DFT results

According to rev-vdW-DF2, the elementary step TiI* → Ti* + I* on C49-TiSi$_{2}$(021) with Si termination (cell axes a < c < b) (remark: the surface itself rearranges) has a transition-state Ti–I bond length for the bond being broken of 3.01 angstrom, a ν‡ (magnitude of the imaginary frequency, fixed slab) of 9 cm^-1, a net charge on the adsorbate at the saddle point (Bader partitioning) of 0.51 e and a zero-point vibrational energy correction to the forward reaction barrier of -0.01 eV.
At the rev-vdW-DF2 level, the reaction TiI₃(a) → TiI₂(a) + I(a) on Al-terminated γ-TiAl(110) shows a transition-state Ti–I bond length for the bond being broken of 4.63 angstrom, a ν‡ (magnitude of the imaginary frequency, fixed slab) of 14 cm^-1, a net charge on the adsorbate at the saddle point (Bader partitioning) of -0.96 e and a zero-point vibrational energy correction to the forward reaction barrier of 0.00 eV.